## SiS2, sheet, two layers, parallel, S over S
HSE12s results
calculated direct band gap: 2.900 eV

## GaSe (gallium selenide), two-dimensional (2D) nanosheet, 2L, θ = 0°, Se aligned over a deeper Se atom
r2SCAN+D3(BJ) results
calculated direct band gap: 1.893 eV

## PbAt2, two-dimensional (2D) nanosheet, 2L, θ = 0°, At aligned over a deeper At atom
HSE06 hybrid DFT results
calculated direct band gap: 2.541 eV

## Te2Se, sheet, two layers, turned 180°, Te over Te
r2SCAN+D3(BJ) results
calculated direct band gap: 0.785 eV

## Sb2SSe2, two-dimensional (2D) nanosheet
rev-vdW-DF2 results
calculated direct band gap: 0.892 eV

## Ga2TeSe, two-dimensional (2D) nanosheet, bilayer, 180° twist, Se above a hollow site
r2SCAN+D3(BJ) results
calculated direct band gap: 1.382 eV

## SrH2S2, two-dimensional (2D) nanosheet, bilayer, 0° twist, H atop Sr
HSE12s results
calculated direct band gap: 4.863 eV

## PbZnSeTe, sheet, two layers, turned 180°, Se over Zn
HISS results
calculated direct band gap: 1.892 eV

## SiP (silicon phosphide), two-dimensional (2D) nanosheet, parallel bilayer, P-on-P stacking
HSE06+D3 results
calculated direct band gap: 2.788 eV
adhesion energy between the two layers: 0.153 J/m^2

## GaTeSiAs, two-dimensional (2D) nanosheet
HSE06+D3 results
calculated direct band gap: 1.963 eV

## BSe (boron monoselenide), two-dimensional (2D) nanosheet, bilayer, 0° twist, Se atop B
N12-SX results
calculated direct band gap: 4.046 eV

## ZnSnO3 (zinc metastannate), two-dimensional (2D) nanosheet
HSE06+D3(BJ) results
calculated direct band gap: 0.302 eV